Simulation summary

* trigonal ytterbium oxyselenide [P-3m1]: DFT (r2SCAN) median optical excitation energy 7.583 eV
* orthorhombic Ir4 La3 P4 [Immm], point defect v_La^× (14-fold site), 33-atom supercell: DFT (r2SCAN) DOS within ~0.4 eV of E_F 0.398 states/eV per atom
* tetragonal Ir4 Mo5 Rh1 [P4/mmm], point defect W_Mo (site 2 of 3), doped with 10% tungsten: DFT (r2SCAN) length of lattice vector a 2.750 angstrom, c lattice constant 19.47 angstrom, average of the 12 shortest interatomic distances from the doping site 2.752 angstrom, atomic volume change ΔΩ/Ω_0 0.093 %
* Cr1 Ge1 Ta1, (10-10)-oriented film, thickness t ≈ 12 Å (ordered-cell indices), W substitution at the outermost Ta sites: HISS (remark: doubtful) work function φ 4.62 eV
* triclinic ordered LaAl0.25Ga0.75O3 [P-1]: DFT (r2SCAN) (remark: doubtful: this method may have relaxed the cell to another structure than the given one) total (electronic + ionic) dielectric constant 29.0
* tetragonal Au1 Ni2 Pt3 [P4/mmm]: MACE-MPA-0 (machine-learned potential) E_f -0.04 eV atom⁻¹
* tetragonal As2 Ni4 Yb1(0 0 1) [P42/mnm], thickness t = 5.5 Å: hybrid DFT (HSE06) work function φ 4.04 eV
* monoclinic gadolinia [C2/m], point defect Sc_Gd (site 1 of 3), 1/12 substitution: DFT (PBEsol) length of lattice vector a 13.90 angstrom, length of lattice vector b 3.527 angstrom, c lattice constant 8.645 angstrom, atomic volume change ΔΩ/Ω_0 -1.758 %
* monoclinic Se4 Sn5(0 1 0) [P21/c], thickness t = 8.5 Å: hybrid DFT (HSE06) calculated band gap 0.00 eV
* scheelite-type barium tungstate: hybrid DFT (HSE06) calculated largest energy gap near the Fermi level 6.420 eV, calculated gap between the highest occupied and lowest unoccupied levels 6.420 eV
* trigonal Cu1 Ga1 Mg3 Y3 Zn1 [P3], point defect v_Y^×, 27-atom supercell: WC DOS within ~0.4 eV of E_F 0.798 states/eV per atom
* orthorhombic ordered Mg2.5Zn0.5N2 [Pmmn], point defect C_N (6-fold site), 1/16 substitution: mBEEF total spin moment per cell 1 μ_B, maximum spin magnetic moment on a single atom 0.319 μ_B
* tetragonal Ta1 Zn4 Zr5 [P4/mmm], point defect v_Zn^× (next to 1 Ta, 5 Zn and 8 Zr), 40-atom supercell: DFT (PBEsol) DOS within ~0.4 eV of E_F 0.835 states/eV per atom
* La2Cu4Ga3Sn [P-4m2], neutral Sn-on-Ga antisite (4-fold site), 30-atom cell, from the pure elements: hybrid DFT (HSE06) (remark: doubtful: it includes the strain energy of another functional's geometry) defect formation enthalpy ΔH_f 0.10 eV
* Rh3 Ta1, (0001)-oriented film, around 11 Å in thickness: HSE12s work function φ 4.71 eV
* Ba1 Cd1 O1 S1, (11-20)-oriented film, thickness t ≈ 8 Å (ordered-cell indices), Ca substitution at the outermost Ba sites: HISS+SOC ionisation energy 6.47 eV
* trigonal ordered Cd0.125Hg0.25Zn0.625S [P3m1]: DFT (r2SCAN) length of lattice vector a 3.920 angstrom, c lattice constant 26.17 angstrom
* trigonal As3 B4 Ga2 Sb3 [P3m1], point defect Al_B (site 3 of 4), 1/12 substitution: hybrid DFT (HSE06) calculated largest energy gap near the Fermi level 0.764 eV, calculated gap between the highest occupied and lowest unoccupied levels 0.764 eV
* monoclinic vanadium(III) chloride [C2/m]: rVV10 average interlayer distance d 5.769 angstrom
* RhCu4Al5, (110) film, about 9 Å thick ({310} on the underlying cubic axes), with Ni for the outermost Cu: MGGAC work function φ 4.38 eV
* tetragonal barium chromate [I41/amd]: AM05 lowest zone-center optical phonon frequency (negative if imaginary) 58.20 1/cm
* monoclinic In1 Mg1 Sr3 [C2/c], point defect Cd_In, 1/6 substitution: DFT (r2SCAN) substitution energy 0.56 eV
* hexagonal Pt1 Si2 Y3 Zn3(10-10) [P-62m], thickness t = 11.7 Å: r2SCAN+D3(BJ)-ATM calculated band gap 0.00 eV
* Y2Cu7Al [P-4m2], Li substituting for Cu (site 2 of 5), 1 in 28: DFT (r2SCAN) DOS within ~0.4 eV of E_F 0.497 states/eV per atom
* tetragonal Al6 Ba1 Rh1 [P4/mmm]: DFT (r2SCAN) length of lattice vector a 4.365 angstrom, c lattice constant 8.597 angstrom
* rhombohedral F6 Ni1 Pd1(11-20) [R-3], thickness t = 7.4 Å: hybrid DFT (HSE06) electron affinity 7.17 eV
* tetragonal Pb1 Ta15 W16 [I4mm]: DFT (PBEsol) DOS within ~0.4 eV of E_F 0.678 states/eV per atom
* orthorhombic ordered ZnSn0.5Si0.5N2(1 1 0) [Pmn21], thickness t = 8.4 Å: MACE-MPA-0 (machine-learned potential) surface formation energy 1.33 J m-2
* Zr4Pd2BiSb5 [I-42m]: hybrid DFT (HSE06) DOS within ~0.4 eV of E_F 0.419 states/eV per atom
* monoclinic Ca2 Gd1 O3 [C2/m], point defect Hf_Ca, 1/8 substitution: hybrid DFT (HSE06) (remark: doubtful: the cell isn't fully relaxed) substitution energy 1.71 eV
* cubic lithium orthotantalate [I-43m], point defect Zn_Li, 1/12 substitution: vdW-DF-C09 total spin moment per cell 1 μ_B, maximum spin magnetic moment on a single atom 0.372 μ_B
* Ba4PtAg2 [C2/m]: HSE12s DOS within ~0.2 eV of E_F 0.525 states/eV per atom